TiTa$_2$Mo$_3$ (space group P4/mmm, no. 123); DFT (PBEsol); DOS within ~0.4 eV of E$_F$ 1.057 states/eV per atom
TaW$_2$MoSe$_8$ (space group Cm, no. 8), neutral Se-on-W antisite (site 2 of 2), 24-atom supercell; r2SCAN+D3(BJ); average outward displacement of the defect's nearest neighbors 0.126 Å; maximum atomic displacement in the host lattice 0.156 Å
Ag$_2$CdGeTe$_4$ (space group I$\bar{4}$, no. 82); revPBE0; calculated band gap 1.51 eV
Ga$_7$PAs$_5$Sb (space group Cm, no. 8), neutral Ga-on-As antisite (site 3 of 5), 42 atoms per supercell, pure elements as reference; PBEsol+D3 (remark: doubtful: it includes the strain energy of another functional's geometry); ΔE$_f$ 1.82 eV
YScSb (space group P4/nmm), (100) surface, 4.3 Å film; DFT (r2SCAN); electron work function 3.41 eV
MnFeAl$_2$(100) surface (space group I$\bar{4}$m2, no. 119), 3.6 Å thick layer; DFT (LDA); electron work function 3.82 eV
Cu$_5$Zn$_6$ (space group Immm, no. 71); SG4 (remark: doubtful: it includes the strain energy of another functional's geometry); formation enthalpy -0.07 eV/atom
La$_4$ZrSc$_3$Bi$_2$Sb$_2$ (space group C2, no. 5); DFT (r2SCAN); average bond length from Sc to its 12 closest atoms 3.350 Å; average bond length from Zr to its 12 closest atoms 3.349 Å
Yb$_3$Pd$_4$ (space group R$\bar{3}$, no. 148), neutral Yb-on-Pd antisite (site 1 of 3), supercell of 28 atoms, under palladium-rich conditions; BEEF-vdW (remark: doubtful: it includes the strain energy of another functional's geometry); ΔE$_f$ 3.90 eV
ScCr2Pd9 (space group P4/mmm), neutral Pd vacancy (site 3 of 4), 48-atom cell; DFT (r2SCAN) (remark: not the ground state; doubtful); net spin magnetization integrated over the cell 26.05 Bohr magnetons
Hf$_3$Pt$_2$PdZnIn$_2$, (010)-oriented film, approximately 13 Å in thickness, {10-10}-oriented in the parent hexagonal frame, cadmium in place of the outermost indium; DFT (r2SCAN); electron work function 4.23 eV
BaPtGaSn2 (space group I4mm), Sb substituting for Sn, 5% Sb; vdW-DF; DOS within ~0.4 eV of E$_F$ 0.366 states/eV per atom